Calculated properties

Compound & System & Method & Remark & Activation energy Ea (reference: reactants adsorbed separately) [eV] \\
\hline
the reaction NH3* + Br* → NH2* + HBr* on Mo/Si-terminated tetragonal MoSi2(110) & - & RPBE//rev-vdW-DF2 & - & 1.78 \\
reaction Ru(PhEt)(chd)* + O* → Ru(chd)* + cyclo[C(CH2CH3)CH(O)CHCHCHCH]* on Ru(10-11) & PhEt: ethylbenzene, chd: 1,3-cyclohexadiene & r2SCAN+rVV10//rev-vdW-DF2 & the same calculation in rev-vdW-DF2 missed its lab check; an adsorbed state has a lower form, perhaps behind a barrier; a lower path, on which other bonds change too, may exist; only an estimate, as no saddle converged & 1.55 \\